DFT results

At the LDA level, the (001) surface of diamond-cubic germanium (5.7 Å thick hydrogen-passivated film) shows a surface energy relative to the bulk and H2 molecules of 0.271 J/m².
According to rSCAN, the (110) surface of diamond cubic Si in Fd-3m (3.8 Å film, hydrogen-capped) has a surface energy relative to the bulk and H2 molecules of 0.106 J/m².
At the rSCAN level, the (10-10) surface of wurtzite carborundum (13.4 Å thick hydrogen-passivated film) (remark: doubtful: it includes the strain energy of another functional's geometry) shows a surface energy relative to the bulk and H2 molecules of -0.038 J/m².
At the PBE level, the (100) surface of ordered Si0.5Ge0.5 in I-4m2, #119 (3.9 Å thick hydrogen-passivated film) (remark: doubtful: it includes the strain energy of another functional's geometry) shows a surface energy relative to the bulk and H2 molecules of 0.227 J/m².
According to PET-OMat-S (machine-learned potential), the (110) surface of zincblende Sn0.5Ge0.5 (10.8 Å thick hydrogen-passivated film) has a surface energy relative to the bulk and H2 molecules of 0.344 J/m².
At the PBE level, the (100) surface of SnSi2Ge3 in I-4m2 (8.1 Å film, hydrogen-capped) shows a surface energy relative to the bulk and H2 molecules of 0.152 J/m².
At the PBE level, the (110) surface of carbon (C) in Fd-3m, #227 (3.8 Å thick hydrogen-passivated film) shows a surface energy relative to the bulk and H2 molecules of -0.802 J/m².